formula & space group & system & method & remark & result \\
\hline
Sc6Al2CO & Fm-3m & neutral Sc vacancy, 30-atom cell & HSE06 & - & mean density of states in a window of roughly ±0.4 eV centred on E_F 0.353 states/eV per atom \\
trigonal C8 Mo1 Si7 & P3m1 & - & revTPSS & - & mean density of states in a window of roughly ±0.4 eV centred on E_F 0.121 states/eV per atom \\
tetragonal Al1 Cu4 Ge3 Y2 & P-4m2 & substitutional In impurity at the Al site, 1 in every 4 substituted & r2SCAN & - & mean density of states in a window of roughly ±0.4 eV centred on E_F 0.307 states/eV per atom \\
Sc2Rh5B2Ge & P4/mbm & Ta substituting for Sc, 1 in 8 & PBEsol & - & mean density of states in a window of roughly ±0.4 eV centred on E_F 0.315 states/eV per atom \\
rhombohedral C3 Nb1 Ta1 W2 & R3m & - & r2SCAN & - & mean density of states in a window of roughly ±0.4 eV centred on E_F 0.431 states/eV per atom \\
orthorhombic Ag1 Cu1 P2 Se2 & Pmc2_1 & - & r2SCAN & - & mean density of states in a window of roughly ±0.4 eV centred on E_F 0.154 states/eV per atom; ΔE_mix vs. Pnma CuPSe and Pnma AgPSe 20.26 meV atom⁻¹ \\
tetragonal Al5 Co1 Nb1 & P4/mmm & substitutional Fe impurity at the Co site, 1 in every 4 substituted & r2SCAN+rVV10 & - & mean density of states in a window of roughly ±0.4 eV centred on E_F 0.444 states/eV per atom \\
monoclinic Cu4 Hg1 P2 & C2/m & - & LDA & doubtful: the cells may differ in a second way, such as a distortion that only some of them made, so their differences needn't come from the stated change & mean density of states in a window of roughly ±0.4 eV centred on E_F 0.399 states/eV per atom \\
orthorhombic Ga3 V5 & Fmmm & neutral Ga vacancy (10-fold site), simulation box of 32 atoms & HSE06 & - & mean density of states in a window of roughly ±0.4 eV centred on E_F 0.457 states/eV per atom \\
monoclinic ordered SnS1.75Te0.25 & Pm & substitutional In impurity at the Sn site (site 2 of 4), doped with 12.5% indium & optB88-vdW & doubtful: the average over energy may be far from the value at the Fermi level itself, and can even change the other way & mean density of states in a window of roughly ±0.4 eV centred on E_F 0.383 states/eV per atom \\
Sc2Ag3 & I4/mmm & neutral Sc-on-Ag antisite (next to 6 Ag and 8 Sc), 25-atom cell & OFR2 & - & mean density of states in a window of roughly ±0.4 eV centred on E_F 0.792 states/eV per atom \\
hexagonal Cu3 Si2 Sr1 & P6_3/mmc & substitutional Al impurity at the Si site, 1 in every 12 substituted & WC & - & mean density of states in a window of roughly ±0.4 eV centred on E_F 0.359 states/eV per atom \\
monoclinic As2 Ge1 Sc4 Se1 & P2/m & substitutional Ti impurity at the Sc site (next to 3 As, 1 Ge and 2 Se), doped with 25% titanium & optB88-vdW & - & mean density of states in a window of roughly ±0.4 eV centred on E_F 0.405 states/eV per atom \\
orthorhombic Ga1 In1 Rh2 Zr2 & Amm2 & - & PBEsol & - & mean density of states in a window of roughly ±0.4 eV centred on E_F 0.713 states/eV per atom; ΔE_mix vs. P-6m2 ZrRhGa and P-6m2 ZrRhIn 21.80 meV atom⁻¹ \\
trigonal C1 Zr2 & P-3m1 & neutral C vacancy, simulation box of 27 atoms & HISS & - & mean density of states in a window of roughly ±0.4 eV centred on E_F 0.562 states/eV per atom \\
BaSrPdAg & F-43m & Ni substituting for Ag, 1 in 8 & r2SCAN & - & mean density of states in a window of roughly ±0.4 eV centred on E_F 0.485 states/eV per atom \\
triclinic La1 O3 Ti1 & P-1 & neutral La self-interstitial, simulation box of 30 atoms & rev-vdW-DF2 & - & mean density of states in a window of roughly ±0.4 eV centred on E_F 0.361 states/eV per atom \\
tetragonal Cu1 La2 Rh4 Sn3 & P-4m2 & neutral Sn vacancy (4-fold site), simulation box of 30 atoms & PBEsol & - & mean density of states in a window of roughly ±0.4 eV centred on E_F 0.597 states/eV per atom \\
tetragonal Al3 Nb1 Rh2 & P4/mmm & substitutional Zn impurity at the Al site (8-fold site), 1 in every 12 substituted & PBEsol & - & mean density of states in a window of roughly ±0.4 eV centred on E_F 0.344 states/eV per atom \\
trigonal Ba3 La1 O9 Sn2 & P-3m1 & - & PBEsol & - & mean density of states in a window of roughly ±0.4 eV centred on E_F 0.661 states/eV per atom \\
monoclinic Al1 C4 Zr6 & P2_1/m & substitutional Pb impurity at the Al site, 1 in every 4 substituted & HSE06 & - & mean density of states in a window of roughly ±0.4 eV centred on E_F 0.269 states/eV per atom \\
La2Rh4AgSn3 & C222 & - & r2SCAN-L & - & mean density of states in a window of roughly ±0.4 eV centred on E_F 0.592 states/eV per atom \\
tetragonal ordered RuGe0.5Sn0.5 & P4/mmm & neutral Ru vacancy, simulation box of 32 atoms & HSE06 & - & mean density of states in a window of roughly ±0.4 eV centred on E_F 0.221 states/eV per atom \\
trigonal In3 Pt1 Sn2 Sr3 & P31m & neutral Sn-on-In antisite, simulation box of 27 atoms & r2SCAN+rVV10 & - & mean density of states in a window of roughly ±0.4 eV centred on E_F 0.327 states/eV per atom \\
orthorhombic Ge8 Nb1 Ti3 & C222 & - & PBEsol & - & mean density of states in a window of roughly ±0.4 eV centred on E_F 0.320 states/eV per atom \\
tetragonal Ag9 Al2 Zn1 & P4/mmm & substitutional Pt impurity at the Ag site (site 3 of 4), 1 in every 18 substituted & LDA & - & mean density of states in a window of roughly ±0.4 eV centred on E_F 0.306 states/eV per atom \\
tetragonal Ge1 Te1 U1 & I4/mmm & neutral U vacancy, simulation box of 30 atoms & LDA & - & mean density of states in a window of roughly ±0.4 eV centred on E_F 1.958 states/eV per atom; spin polarisation in the vicinity of the Fermi level 58.73 %; net magnetic moment of the simulation cell (spin only) 13.2 μB; largest atomic spin magnetic moment 1.494 μB \\
HfWTi2O8 & P-4m2 & N substituting for O (next to 1 Ti and 2 W), 6.25% N & PBEsol & doubtful: the cell isn't fully relaxed & mean density of states in a window of roughly ±0.4 eV centred on E_F 0.248 states/eV per atom \\
tetragonal Al4 Ba1 Mg8 & I4/mmm & substitutional Cd impurity at the Mg site (10-fold site), 1 in every 32 substituted & HSE06 & - & mean density of states in a window of roughly ±0.4 eV centred on E_F 0.328 states/eV per atom \\
cubic ordered Sr0.5Ca0.5Ga2 & F-43m & neutral Sr vacancy, simulation box of 48 atoms & PBEsol & doubtful & mean density of states in a window of roughly ±0.4 eV centred on E_F 0.542 states/eV per atom \\
tetragonal Hf1 Ir2 Sc1 & P4/mmm & substitutional Ag impurity at the Ir site, 1 in every 16 substituted & TM & - & mean density of states in a window of roughly ±0.4 eV centred on E_F 0.588 states/eV per atom \\
tetragonal Co1 Fe1 Hf1 Si2 & I-4m2 & neutral Co-on-Fe antisite, simulation box of 25 atoms & N12 & - & mean density of states in a window of roughly ±0.4 eV centred on E_F 0.541 states/eV per atom \\